At the PBEsol level, Ca4Pd3PtIn2 intermetallic (P1, No. 1) shows a longitudinal acoustic velocity (polycrystalline average) of 3.948 km s⁻¹, a transverse acoustic velocity vT in polycrystalline form of 2.036 km s⁻¹ and a ΘD (elastic) of 241.3 K.